| Crystal | Symmetry | Functional | Remark | Total magnetic moment per atom [μB per atom] |
|---|---|---|---|---|
| Nb3LaO9 | P2_1/m | hybrid DFT (HSE06) | - | 0.0 |
| TaMn2Se6 | C2/m | r²SCAN+U | the magnetic order is undecided | 0.8 |
| CoRuSe4 | P21/c | DFT (r2SCAN) | - | 0.2 |
| BeCdSi2As4 | I-4 | DFT (r2SCAN) | - | 0.0 |